DFT results

Ca2MgCdO4 (Cmmm)
functional: SG4
Voigt–Reuss–Hill shear modulus: 77.26 GPa
Young's modulus (Voigt–Reuss–Hill average): 192.6 GPa
highest Γ-point phonon frequency of the simulation cell: 516.7 cm⁻¹
energy of mixing ΔE_mix (reference states: Mg3CdO4 and Ca3CdO4, both in space group Cmmm): 40.90 meV/atom
ν (Hill average): 0.246
longitudinal wave velocity of the polycrystalline aggregate: 6.995 km/s

Pt5Rh (P-62m)
functional: PBEsol
Voigt–Reuss–Hill shear modulus: 70.94 GPa
Young's modulus (Voigt–Reuss–Hill average): 196.5 GPa
stiffness matrix element C11: 458.4 GPa
stiffness matrix element C12: 217.6 GPa
stiffness matrix element C13: 202.1 GPa
stiffness matrix element C33: 403.9 GPa

NbRhSi (F-43m)
functional: SevenNet-l3i5+D3(BJ) (machine-learned potential)
Voigt–Reuss–Hill shear modulus: 45.98 GPa
Young's modulus (Voigt–Reuss–Hill average): 129.0 GPa
stiffness matrix element C11: 268.7 GPa
stiffness matrix element C12: 196.7 GPa
stiffness matrix element C44: 54.14 GPa
ν (Hill average): 0.403

CaCoCu2 (R3m)
functional: PET-OMat-S (machine-learned potential)
Voigt–Reuss–Hill shear modulus: 30.21 GPa
Young's modulus (Voigt–Reuss–Hill average): 78.30 GPa
stiffness matrix element C11: 160.4 GPa
stiffness matrix element C12: 57.04 GPa
stiffness matrix element C13: 21.32 GPa
stiffness matrix element C33: 90.85 GPa

PtAg5 (Cmmm)
functional: PET-OMat-S (machine-learned potential)
Voigt–Reuss–Hill shear modulus: 30.15 GPa
Young's modulus (Voigt–Reuss–Hill average): 82.44 GPa
ν (Hill average): 0.367
longitudinal wave velocity of the polycrystalline aggregate: 3.497 km/s
polycrystalline shear wave velocity: 1.601 km/s
elastic Debye temperature θD: 207.8 K

Ba2TiPbO6 (Fm-3m)
functional: MACE-MPA-0 (machine-learned potential)
Voigt–Reuss–Hill shear modulus: 72.59 GPa
Young's modulus (Voigt–Reuss–Hill average): 183.8 GPa
stiffness matrix element C11: 226.8 GPa
stiffness matrix element C12: 83.00 GPa
stiffness matrix element C44: 73.04 GPa
ν (Hill average): 0.266

Cd3Hg3Se2Te2S2 (Cm)
functional: PBEsol
Voigt–Reuss–Hill shear modulus: 14.19 GPa
Young's modulus (Voigt–Reuss–Hill average): 38.85 GPa
highest Γ-point phonon frequency of the simulation cell: 271.4 cm⁻¹
energy of mixing ΔE_mix (reference states: Cd3Hg3Se2Te4 and Cd3Hg3Se2S4, both in space group Cm): 10.95 meV/atom
ν (Hill average): 0.369
longitudinal wave velocity of the polycrystalline aggregate: 3.184 km/s

quartz (silicon(IV) oxide) (P3_221), at 3 GPa
functional: PBEsol
Voigt–Reuss–Hill shear modulus: 39.17 GPa
Young's modulus (Voigt–Reuss–Hill average): 91.81 GPa
stiffness matrix element C11: 82.60 GPa
stiffness matrix element C12: 24.31 GPa
stiffness matrix element C13: 22.42 GPa
experimental value: SiO2 (quartz, P3121) at ambient pressure: shear modulus 45 GPa (isotropic polycrystalline average), Young's modulus 75.8 GPa (single crystal, whisker, 2-10 micron), C12 6.7 GPa (single crystal); SiO2 (α quartz, P3121) at ambient pressure: C13 12 GPa (single crystal); SiO2 (α-quartz, P3121) at ambient pressure: C11 86.05 GPa (single crystal, 298 K, constant electric field)

CaAl2S4 (Cccm)
functional: PET-OMat-S (machine-learned potential)
Voigt–Reuss–Hill shear modulus: 21.95 GPa
Young's modulus (Voigt–Reuss–Hill average): 55.43 GPa
ν (Hill average): 0.263
longitudinal wave velocity of the polycrystalline aggregate: 5.377 km/s
polycrystalline shear wave velocity: 3.051 km/s
elastic Debye temperature θD: 358.5 K

HfTeH2 (R3m)
functional: PBEsol
Voigt–Reuss–Hill shear modulus: 64.07 GPa
Young's modulus (Voigt–Reuss–Hill average): 158.1 GPa
stiffness matrix element C11: 211.5 GPa
stiffness matrix element C12: 51.94 GPa
stiffness matrix element C13: 36.48 GPa

Sr2MnO2F2 (I4/mmm)
functional: MACE-MPA-0 (machine-learned potential)
remark: not the ground state; doubtful: it relaxed to a cell whose proportions differ from the given one's by over 8%
Voigt–Reuss–Hill shear modulus: 38.14 GPa
Young's modulus (Voigt–Reuss–Hill average): 96.88 GPa
stiffness matrix element C11: 127.3 GPa
stiffness matrix element C12: 74.49 GPa
stiffness matrix element C13: 31.03 GPa
stiffness matrix element C33: 114.7 GPa

HfZr5Al3N3 (Cm)
functional: PET-OMat-S (machine-learned potential)
Voigt–Reuss–Hill shear modulus: 80.61 GPa
Young's modulus (Voigt–Reuss–Hill average): 200.6 GPa
ν (Hill average): 0.244
longitudinal wave velocity of the polycrystalline aggregate: 6.108 km/s
polycrystalline shear wave velocity: 3.554 km/s
elastic Debye temperature θD: 461.8 K

Sn4Se7S (R3m)
functional: LDA
Voigt–Reuss–Hill shear modulus: 17.64 GPa
Young's modulus (Voigt–Reuss–Hill average): 44.53 GPa
highest Γ-point phonon frequency of the simulation cell: 281.4 cm⁻¹
energy of mixing ΔE_mix (reference states: SnSe2 and SnS2, both in space group R-3m): 3.282 meV/atom
ν (Hill average): 0.262

MgCdS2 (I-42d)
functional: PBEsol
Voigt–Reuss–Hill shear modulus: 17.68 GPa
Young's modulus (Voigt–Reuss–Hill average): 48.25 GPa
stiffness matrix element C11: 71.84 GPa
stiffness matrix element C12: 52.88 GPa
stiffness matrix element C13: 53.06 GPa

As4Te3SeCl4 (P1)
functional: PET-OMat-S+D3(BJ) (machine-learned potential)
Voigt–Reuss–Hill shear modulus: 11.97 GPa
Young's modulus (Voigt–Reuss–Hill average): 30.66 GPa
highest Γ-point phonon frequency of the simulation cell: 248.2 cm⁻¹
ν (Hill average): 0.281

Al3NPAs (P3m1)
functional: PET-OMAD-S (machine-learned potential)
Voigt–Reuss–Hill shear modulus: 36.39 GPa
Young's modulus (Voigt–Reuss–Hill average): 96.50 GPa
stiffness matrix element C11: 129.6 GPa
stiffness matrix element C12: 69.58 GPa
stiffness matrix element C13: 60.45 GPa
stiffness matrix element C33: 201.8 GPa

SrCu2F6 (P-31m)
functional: PBEsol
Voigt–Reuss–Hill shear modulus: 11.21 GPa
Young's modulus (Voigt–Reuss–Hill average): 31.96 GPa
stiffness matrix element C11: 100.7 GPa
stiffness matrix element C12: 79.61 GPa
stiffness matrix element C13: 56.49 GPa
stiffness matrix element C33: 77.88 GPa

FeRuGa6 (Pmn2_1)
functional: B3LYP
Voigt–Reuss–Hill shear modulus: 65.43 GPa
Young's modulus (Voigt–Reuss–Hill average): 161.8 GPa
highest Γ-point phonon frequency of the simulation cell: 312.8 cm⁻¹
energy of mixing ΔE_mix (reference states: FeGa3 and RuGa3, both in space group P42/mnm): 4.621 meV/atom
ν (Hill average): 0.236
longitudinal wave velocity of the polycrystalline aggregate: 5.244 km/s

Cs4PI (R-3m)
functional: PET-OMat-S (machine-learned potential)
Voigt–Reuss–Hill shear modulus: 2.03 GPa
Young's modulus (Voigt–Reuss–Hill average): 5.48 GPa
stiffness matrix element C11: 10.69 GPa
stiffness matrix element C12: 6.62 GPa
stiffness matrix element C13: 3.85 GPa
stiffness matrix element C33: 7.61 GPa

BaCaCdP2 (Cmc21)
functional: PET-MAD-S 1.6 (machine-learned potential)
Voigt–Reuss–Hill shear modulus: 31.60 GPa
Young's modulus (Voigt–Reuss–Hill average): 77.60 GPa
ν (Hill average): 0.228
longitudinal wave velocity of the polycrystalline aggregate: 4.510 km/s
polycrystalline shear wave velocity: 2.678 km/s
elastic Debye temperature θD: 296.1 K

Lu2C3N6 (C2/m)
functional: PBEsol
Voigt–Reuss–Hill shear modulus: 51.20 GPa
Young's modulus (Voigt–Reuss–Hill average): 134.0 GPa
ν (Hill average): 0.309
longitudinal wave velocity of the polycrystalline aggregate: 5.563 km/s
polycrystalline shear wave velocity: 2.925 km/s

Cd4SSe2Te (Amm2)
functional: Stillinger-Weber (force field)
Voigt–Reuss–Hill shear modulus: 29.08 GPa
Young's modulus (Voigt–Reuss–Hill average): 73.50 GPa
ν (Hill average): 0.264
longitudinal wave velocity of the polycrystalline aggregate: 4.021 km/s
polycrystalline shear wave velocity: 2.278 km/s
elastic Debye temperature θD: 247.1 K

SnPb5O8 (P-1)
functional: rVV10
Voigt–Reuss–Hill shear modulus: 18.61 GPa
Young's modulus (Voigt–Reuss–Hill average): 46.37 GPa
highest Γ-point phonon frequency of the simulation cell: 606.4 cm⁻¹
energy of mixing ΔE_mix (reference states: Sn3O4 and Pb3O4, both in space group P21/c): -88.28 meV/atom
ν (Hill average): 0.246

SrAuAg (P-6m2)
functional: PET-OMat-S (machine-learned potential)
Voigt–Reuss–Hill shear modulus: 15.20 GPa
Young's modulus (Voigt–Reuss–Hill average): 40.79 GPa
stiffness matrix element C11: 82.61 GPa
stiffness matrix element C12: 59.01 GPa
stiffness matrix element C13: 27.73 GPa
stiffness matrix element C33: 40.87 GPa

Na2LuScSeS3 (Pm)
functional: MACE-MPA-0 (machine-learned potential)
Voigt–Reuss–Hill shear modulus: 27.79 GPa
Young's modulus (Voigt–Reuss–Hill average): 68.74 GPa
ν (Hill average): 0.237
longitudinal wave velocity of the polycrystalline aggregate: 4.401 km/s
polycrystalline shear wave velocity: 2.585 km/s
elastic Debye temperature θD: 304.4 K

InBPAs (P3m1)
functional: PET-OMAD-S (machine-learned potential)
Voigt–Reuss–Hill shear modulus: 43.12 GPa
Young's modulus (Voigt–Reuss–Hill average): 109.2 GPa
stiffness matrix element C11: 121.6 GPa
stiffness matrix element C12: 42.21 GPa
stiffness matrix element C13: 44.61 GPa
stiffness matrix element C33: 216.9 GPa

TiTaMoAl (F-43m)
functional: PBEsol
Voigt–Reuss–Hill shear modulus: 54.04 GPa
Young's modulus (Voigt–Reuss–Hill average): 147.6 GPa
stiffness matrix element C11: 222.7 GPa
stiffness matrix element C12: 163.7 GPa
stiffness matrix element C44: 80.98 GPa
ν (Hill average): 0.366

lithium metathiogermanate (Cc)
functional: r2SCAN
Voigt–Reuss–Hill shear modulus: 17.34 GPa
Young's modulus (Voigt–Reuss–Hill average): 44.87 GPa
ν (Hill average): 0.294
longitudinal wave velocity of the polycrystalline aggregate: 4.887 km/s
polycrystalline shear wave velocity: 2.639 km/s

Ca6Ge2O (Fm-3m)
functional: PBEsol
Voigt–Reuss–Hill shear modulus: 39.83 GPa
Young's modulus (Voigt–Reuss–Hill average): 92.38 GPa
stiffness matrix element C11: 92.95 GPa
stiffness matrix element C12: 21.36 GPa
stiffness matrix element C44: 42.78 GPa

CaCdO2 (Pnma)
functional: LDA
remark: doubtful: the cell is unstable against strain in DFT
Voigt–Reuss–Hill shear modulus: 54.00 GPa
Young's modulus (Voigt–Reuss–Hill average): 142.5 GPa
ν (Hill average): 0.320
longitudinal wave velocity of the polycrystalline aggregate: 5.861 km/s
polycrystalline shear wave velocity: 3.018 km/s
elastic Debye temperature θD: 428.8 K

Ga2AlP2As (I-4m2)
functional: GFN1-xTB (tight binding)
Voigt–Reuss–Hill shear modulus: 34.59 GPa
Young's modulus (Voigt–Reuss–Hill average): 88.21 GPa
stiffness matrix element C11: 118.5 GPa
stiffness matrix element C12: 30.14 GPa
stiffness matrix element C13: 48.98 GPa
stiffness matrix element C33: 95.44 GPa

SrSnSb2O8 (C2/m)
functional: SevenNet-l3i5 (machine-learned potential)
Voigt–Reuss–Hill shear modulus: 23.47 GPa
Young's modulus (Voigt–Reuss–Hill average): 57.87 GPa
ν (Hill average): 0.233
longitudinal wave velocity of the polycrystalline aggregate: 3.721 km/s
polycrystalline shear wave velocity: 2.196 km/s
elastic Debye temperature θD: 285.0 K